α-cristobalite SiO2(101) with 4.9 NH2 per nm², etch step (*O)3SiF + HF(g) + H2O(g) → (*O)2SiF2 + *OH + H2O(g) (HF breaking the Si-O back bond, with H2O as the proton's relay), 1.63 nm² cell / transition-state theory on r²SCAN+rVV10 (remark: this method missed its lab check on barriers; a proton is already shared or passed in the adsorbed state; other bonds change too; the surface is metastable, as it has a lower form) / log10 of the rate constant of crossing the barrier in s⁻¹ (from the adsorbed state, 25 °C): -10.2 / log10 of the rate constant of crossing the barrier in s⁻¹ (from the adsorbed state, 250 °C): -0.5 / log10 of the rate constant of crossing the barrier in s⁻¹ (from the adsorbed state, 600 °C): 4.6
otherwise H-terminated Ge(110), reaction Ga(CH3)2* + H* → GaCH3* + CH4(g) (elimination from an adsorbed fragment; the group's CH3 leaves with the other site's H) at two bonded surface atoms (Ge-Ga(CH3)2 and Ge-H), 1.36 nm² cell / transition-state theory on HSE06-D3(BJ)//r²SCAN+rVV10 (remark: not checked against measurements) / log10 of the rate constant of crossing the barrier in s⁻¹ (300 °C): -3.3 / log10 of the rate constant of crossing the barrier in s⁻¹ (400 °C): -0.9 / log10 of the rate constant of crossing the barrier in s⁻¹ (500 °C): 0.9